According to SevenNet-0+D3(BJ) (machine-learned potential), the (100) surface of TiO2(B) (space group C2/m) (5.9 Å film) has a surface energy of 0.67 J/m2. When TiO2 (rutile, P42/mnm) is measured, the mean surface energy is 2.2 J/m² (calorimetry).
According to SevenNet-0 (machine-learned potential), a neutral Ga vacancy in Mn₆InGaC₂ (space group Fm3̄m, no. 225) (40-atom simulation cell, with respect to the elemental phases) has a defect formation energy of 1.60 eV.
At the SevenNet-0 (machine-learned potential) level, Lu substituting for Th in ThTiB₄ (space group Cmmm, no. 65) (1/4 substitution) shows a substitution energy of -0.14 eV.
At the DFT (LDA) level, a (110)-oriented surface of stishovite (SiO₂) (space group P4₂/mnm, no. 136) (slab thickness = 11.9 Å) shows an electron affinity of 4.22 eV. Experiment gives SiO2 (amorphous) an electron affinity of 0.9 eV (300 K, approximate).
According to AM05, Ag substituting for Mn in MnAl₂O₄ spinel (1/8 substitution) (remark: doubtful: the moment doesn't fit the electron count, so bands are partly filled on this k-mesh) has a net spin moment of the cell of 5.159 μB and a largest spin moment on one atom of 4.280 μB.
At the PET-OMAD-S+D3(BJ) (machine-learned potential) level, an ultrathin sheet of BiSbSTe₂ (space group R3m, no. 160) (layer number N = 1) shows a cleavage energy of 0.91 J/m2.
At the DFT (LDA) level, Sb substituting for Si (site 2 of 2) in V6Ni16Si7 (space group Fm-3m) (1 in 7) (remark: doubtful: it includes the strain energy of another functional's geometry) shows a substitution energy of 3.43 eV.
According to DFT-PBE, Be₃ZnSTe₂Se (space group Cm, no. 8) has an energy of formation of -0.55 eV/atom.
At the MACE-MPA-0 (machine-learned potential) level, neutral Nb on the Ta site in Li₂TaNbO₆ (space group R3, no. 146) (40-atom simulation cell, with respect to the elemental phases) shows a defect formation energy of 1.07 eV.
At the DFT-PBE level, a neutral Zr vacancy in OsZr (space group Pm-3m) (32-atom cell) shows a density of states within about 0.4 eV of the Fermi level of 0.329 states/eV per atom.
According to DFT-PBE, a (0001)-oriented surface of β-Si₃N₄ (slab thickness = 5.9 Å) has an ionization energy of 6.14 eV.
At the PBE0 level, TiSnSi2S8 (space group P-42m) shows a theoretical band gap of 1.82 eV.
According to HSE06@PBE, an ultrathin sheet of HfSSe (space group Cm, no. 8) (layer number N = 1) has an electron affinity of 4.67 eV.
According to LDA (VWN), the (111) surface of VAg3 (space group Pm-3m) (9.5 Å film) has a density of states within about 0.2 eV of the Fermi level of 1.015 states/eV per atom, a spin polarisation near the Fermi level of 60.64 % and a largest spin moment on one atom of 2.771 μB.
According to rev-vdW-DF2, an ultrathin sheet of SnZnSSe (space group R3m, no. 160) (layer number N = 1) has a cleavage energy of 0.29 J/m2.
According to DFT-PBEsol, tiemannite (HgSe) has a bulk modulus of 52 GPa. When it is measured, the bulk modulus is 50 GPa (zincblende).